Crystal & Case & Method & Remark & Result \\
\hline
H-saturated Si(111) (one H bonded to each top Si atom) after 1.7 H per nm² has been adsorbed & reaction H(g) → H(surface), simulation cell with a 1.15 nm² cross-section parallel to the surface & HSE06//r²SCAN+rVV10 & r2SCAN+rVV10 missed its lab check on metals; a rebuilt layer, which a real surface needn't reach & average ΔE of reaction over the coverage range from zero to the present coverage -1.96 eV \\
initially bare anatase TiO2(101), after replacing 7.8 O per nm² by 2 Cl each & reaction O(surface) + Cl2(g) → 2 Cl(surface) + 1/2 O2(g), 1.16 nm² cell & HSE06//r²SCAN+rVV10 & not checked against measurements; a rebuilt layer, which a real surface needn't reach & average ΔE of reaction over the coverage range from zero to the present coverage 0.37 eV \\
AlN(10-10) slab with 2.2 HF per nm² adsorbed on its originally bare surface & reaction HF(g) → HF(surface, split or whole), simulation cell with a 0.93 nm² cross-section parallel to the surface & RPBE//r²SCAN+rVV10 & not checked against measurements & average ΔE of reaction over the coverage range from zero to the present coverage -3.34 eV; mean ΔE$_{rxn}$ from 1.1 nm⁻² up to this coverage -3.56 eV \\
initially bare amorphous HfO2, after replacing 0.8 O per nm² by 2 Br each & reaction O(surface) + Br2(g) → 2 Br(surface) + 1/2 O2(g), 1.20 nm² cell & r²SCAN+rVV10 & not checked against measurements; one patch of a glass that a learned potential made & average ΔE of reaction over the coverage range from zero to the present coverage -1.48 eV \\
RuAl(110) + 1.0 F/nm² (adsorbed on the bare surface) & reaction HF(g) → F(surface) + 1/2 H2(g), simulation cell with a 1.00 nm² cross-section parallel to the surface & r²SCAN+rVV10 & this method missed its lab check; r2SCAN+rVV10's magnetism here may be an artefact & average ΔE of reaction over the coverage range from zero to the present coverage -0.96 eV \\
rearranged form of bare β-Ga2O3(010), after adsorbing 14.6 H per nm² & reaction 1/2 H2(g) → H(surface), 1.37 nm² cell & HSE06//r²SCAN+rVV10 & not checked against measurements; a rebuilt layer, which a real surface needn't reach & average ΔE of reaction over the coverage range from zero to the present coverage -0.39 eV; mean ΔE$_{rxn}$ from 10.2 nm⁻² up to this coverage -0.06 eV \\
reconstructed clean β-Si$_{3}$N$_{4}$(0001) surface after replacement of 2.0 N atoms per nm² with 3 F each & reaction N(surface) + 3 HF(g) → 3 F(surface) + NH3(g), simulation cell with a 1.50 nm² cross-section parallel to the surface & RPBE//r²SCAN+rVV10 & not checked against measurements; a rebuilt layer, which a real surface needn't reach; its edge-sharing tetrahedra may be unusually reactive & average ΔE of reaction over the coverage range from zero to the present coverage -8.09 eV; mean ΔE$_{rxn}$ from 1.3 nm⁻² up to this coverage -8.85 eV \\
Ni(111) surface carrying 6.4 adsorbed hydrogen atoms per nm², with no termination before adsorption & reaction H(g) → H(surface), simulation cell with a 0.62 nm² cross-section parallel to the surface & r²SCAN+rVV10 & this method missed its lab check & average ΔE of reaction over the coverage range from zero to the present coverage -2.89 eV \\
Mo(110) surface carrying 4.8 adsorbed nitrogen atoms per nm², with no termination before adsorption & reaction NH3(g) → N(surface) + 3/2 H2(g), simulation cell with a 0.84 nm² cross-section parallel to the surface & r²SCAN+rVV10 & this method missed its lab check & average ΔE of reaction over the coverage range from zero to the present coverage -1.03 eV \\
InP(110) + 1.4 F/nm² (adsorbed on the bare surface) & reaction HF(g) → F(surface) + 1/2 H2(g), simulation cell with a 1.47 nm² cross-section parallel to the surface & rev-vdW-DF2//r²SCAN+rVV10 & r2SCAN+rVV10 missed its lab check on metals & average ΔE of reaction over the coverage range from zero to the present coverage -0.28 eV \\
reconstructed fluorinated wurtzite ZnO(10-10) surface bearing F, after replacement of 3.0 O atoms per nm² with 2 F each & reaction O(surface) + F2(g) → 2 F(surface) + 1/2 O2(g), simulation cell with a 1.34 nm² cross-section parallel to the surface & HSE06//r²SCAN+rVV10 & not checked against measurements; a rebuilt layer, which a real surface needn't reach & average ΔE of reaction over the coverage range from zero to the present coverage -4.43 eV \\
Ir(111) surface carrying 11.8 adsorbed iodine atoms per nm², with no termination before adsorption & reaction 1/2 I2(g) → I(surface), simulation cell with a 0.76 nm² cross-section parallel to the surface & rev-vdW-DF2//r²SCAN+rVV10 & r2SCAN+rVV10 missed its lab check; a rebuilt layer, which a real surface needn't reach & average ΔE of reaction over the coverage range from zero to the present coverage -0.92 eV; mean ΔE$_{rxn}$ from 7.9 nm⁻² up to this coverage -0.16 eV \\
Cu(111) surface carrying 13.7 adsorbed hydrogen atoms per nm², with no termination before adsorption & reaction 1/2 H2(g) → H(surface), simulation cell with a 0.66 nm² cross-section parallel to the surface & r²SCAN+rVV10 & this method missed its lab check & average ΔE of reaction over the coverage range from zero to the present coverage -0.33 eV; mean ΔE$_{rxn}$ from 9.1 nm⁻² up to this coverage -0.27 eV \\
Al(110) surface carrying 2.2 adsorbed nitrogen atoms per nm², with no termination before adsorption & reaction NH3(g) → N(surface) + 3/2 H2(g), simulation cell with a 0.90 nm² cross-section parallel to the surface & rev-vdW-DF2//r²SCAN+rVV10 & r2SCAN+rVV10 missed its lab check; a rebuilt layer, which a real surface needn't reach & average ΔE of reaction over the coverage range from zero to the present coverage -0.65 eV \\
HCl-adsorbed a-InGaZnO$_{4}$ (0.9 HCl/nm², initially bare surface) & reaction HCl(g) → HCl(surface, split or whole), simulation cell with a 1.16 nm² cross-section parallel to the surface & RPBE//r²SCAN+rVV10 & not checked against measurements; one patch of a glass that a learned potential made & average ΔE of reaction over the coverage range from zero to the present coverage -1.84 eV \\
Pt(111) surface carrying 7.5 adsorbed oxygen atoms per nm², with no termination before adsorption & reaction O(g) → O(surface), simulation cell with a 0.80 nm² cross-section parallel to the surface & rev-vdW-DF2//r²SCAN+rVV10 & r2SCAN+rVV10 missed its lab check; a rebuilt layer, which a real surface needn't reach; r2SCAN+rVV10's magnetism here may be an artefact & average ΔE of reaction over the coverage range from zero to the present coverage -4.12 eV \\
hydroxylated α-Al2O3(0001), with 15.3 bridging OH per nm², after replacing 5.1 OH per nm² by Cl & reaction OH(surface) + 1/2 Cl2(g) → Cl(surface) + 1/2 O2(g) + 1/2 H2(g), 1.37 nm² cell & HSE06//r²SCAN+rVV10 & not checked against measurements; a rebuilt layer, which a real surface needn't reach & average ΔE of reaction over the coverage range from zero to the present coverage 1.88 eV \\
4H-SiC(0001), with one H on each top Si atom, after adsorbing 4.1 H per nm² & reaction H(g) → H(surface), simulation cell with a 0.98 nm² cross-section parallel to the surface & HSE06//r²SCAN+rVV10 & r2SCAN+rVV10 missed its lab check on metals; a rebuilt layer, which a real surface needn't reach; on the hexagonally stacked one of this polytype's two terraces & average ΔE of reaction over the coverage range from zero to the present coverage -1.85 eV \\
m-ZrO$_{2}$(-111) with 4.5 bridging OH nm⁻², after F substitution of 4.5 OH nm⁻² & reaction OH(surface) + HF(g) → F(surface) + H2O(g), simulation cell with a 1.33 nm² cross-section parallel to the surface & rev-vdW-DF2//r²SCAN+rVV10 & not checked against measurements & average ΔE of reaction over the coverage range from zero to the present coverage -0.45 eV; mean ΔE$_{rxn}$ from 3.0 nm⁻² up to this coverage -0.38 eV \\
Ru(0001) surface carrying 1.3 adsorbed sulfur atoms per nm², with no termination before adsorption & reaction S(g) → S(surface), simulation cell with a 0.76 nm² cross-section parallel to the surface & rev-vdW-DF2//r²SCAN+rVV10 & r2SCAN+rVV10 missed its lab check & average ΔE of reaction over the coverage range from zero to the present coverage -5.95 eV \\
Si$_{0.5}$Ge$_{0.5}$(100)-(2×1), initially with one H on each dimer atom, in which 4.9 H per nm² have been swapped for Cl & reaction H(surface) + HCl(g) → Cl(surface) + H2(g), simulation cell with a 1.23 nm² cross-section parallel to the surface & RPBE//r²SCAN+rVV10 & r2SCAN+rVV10 missed its lab check on metals; one random arrangement of the alloy & average ΔE of reaction over the coverage range from zero to the present coverage -0.57 eV; mean ΔE$_{rxn}$ from 3.3 nm⁻² up to this coverage -0.38 eV \\
1L-MoS$_{2}$ after S → F exchange of 11.5 S per nm² & reaction S(surface) + 1/2 F2(g) → F(surface) + 1/2 S2(g), simulation cell with a 1.40 nm² cross-section parallel to the surface & rev-vdW-DF2//r²SCAN+rVV10 & not checked against measurements & average ΔE of reaction over the coverage range from zero to the present coverage -0.36 eV \\
NiAl(110) + 4.3 F/nm² (adsorbed on the bare surface) & reaction 1/2 F2(g) → F(surface), simulation cell with a 0.92 nm² cross-section parallel to the surface & rev-vdW-DF2//r²SCAN+rVV10 & r2SCAN+rVV10 missed its lab check; a rebuilt layer, which a real surface needn't reach & average ΔE of reaction over the coverage range from zero to the present coverage -3.94 eV; mean ΔE$_{rxn}$ from 1.1 nm⁻² up to this coverage -4.03 eV \\
hydroxylated α-cristobalite SiO$_{2}$(101) (4.9 single silanols/nm²) after adsorption of 3.7 HF/nm² & reaction HF(g) → HF(surface, split or whole), simulation cell with a 1.63 nm² cross-section parallel to the surface & RPA@PBEsol//r²SCAN+rVV10 & not checked against measurements & average ΔE of reaction over the coverage range from zero to the present coverage -0.80 eV \\